First-principles data

## Ag-Cu-Zn-Cd compound Ag4Cu4Zn3Cd (space group Pmm2)
PBEsol results
remark: doubtful: the cell and its end members may not have kept one structure
formation energy referenced to the Imma phases of AgCuCd and AgCuZn: 0.649 meV per atom